Calculations on a neutral antimony antisite on the tin site in Sn₂CaSb (space group P4/mmm) (32 atoms per supercell, pure elements as reference) with vdW-DF3-opt2 (remark: doubtful: it includes the strain energy of another functional's geometry) yield a formation enthalpy of 0.08 eV.
With PBEsol, we obtain for a neutral indium vacancy (site 1 of 3) in In₅Sc₃ (space group Cmmm) (32-atom simulation cell, Sc-rich chemical potentials) a formation enthalpy of 0.40 eV.